Computed values

A Zn atom (bonded to 4 O; 2.41 Å from the defect) at an O vacancy holding two H (charge +2; as one H on metal and a hydroxyl; the missing O was bonded to 3 Ga; nearest metals Ga at 1.6 Å, Ga at 2.1 Å, Ga at 2.7 Å, Ga at 2.9 Å and In at 3.4 Å) in a-InGaZnO4 cooled at a rate of 3 × 10¹² K/s was studied in HSE06 on r2SCAN geometries (remark: such values missed their lab check; a learned potential made the glass; includes a lasting rearrangement of the glass), where its quadrupole coupling C_Q of ⁶⁷Zn equals 20.6 MHz.